First-principles data

HSE12 predicts that a (110)-oriented surface of Ti2CrRh (P4/mmm) (4.2 Å film) has a density of states within about 0.2 eV of the Fermi energy of 0.702 states/eV per atom.